Calculations on a free-standing (011) film of 4 cation layers cut from polar orthorhombic (Pca21) HfO2 (polar axis c, with 1 × (OH⁻ added on the positive face and H⁺ added on the negative face) per 37 Å² cell) with one-shot HSE06 on r²SCAN+rVV10 orbitals and geometries (remark: not checked against measurements; sensitive to the arrangement of H) yield a shift in bulk-based ionization potential from the bare-slab value (averaged over both surfaces) of 0.14 eV.